Calculated properties

We ran vdW-DF-cx on the H_O defect (site 3 of 9) in Cu3Mo2O9 [No. 2] (1 in 18) (remark: doubtful: it includes the strain energy of another functional's geometry) and found that its substitutional energy is 2.59 eV.

We ran DFT (PBEsol) on Y4Al2O9 [No. 14] and found that its formation enthalpy is -3.46 eV/atom.

When AsSeCl [No. 156] is calculated with PET-OMAD-S+D3(BJ) (machine-learned potential), the bulk modulus B is 36 GPa.

We ran hybrid DFT (HSE06) on a KLiZnO2(110) slab [No. 12] (9.4 Å film) and found that its electron affinity (EA) is 1.42 eV.

When an In3Al2P4As(100) slab [No. 5] (18.2 Å film) is calculated with mTASK, the calculated bandgap is 1.14 eV.

When Hf2Zr7 [No. 189] is calculated with DFT (PBEsol), the density of electronic states g(E) within roughly 0.2 eV on either side of the Fermi level is 1.111 states/eV per atom, the isotropic shear modulus μ (Hill approximation) is 40.35 GPa, the VRH Young's modulus is 106.9 GPa, the single-crystal elastic constant C11 is 163.6 GPa, the single-crystal elastic constant C12 is 90.90 GPa and the single-crystal elastic constant C13 is 52.37 GPa.

We ran hybrid DFT (HSE06) on an InAl3As2Sb2(11-20) slab [No. 160] (8.5 Å film) and found that its electron affinity (EA) is 3.90 eV.

When the (001) surface of Y4Ga2N [I4/mmm] (14.8 Å film) is calculated with r²SCAN+D3(BJ)+SOC, the density of electronic states g(E) within roughly 0.2 eV on either side of the Fermi level is 0.497 states/eV per atom.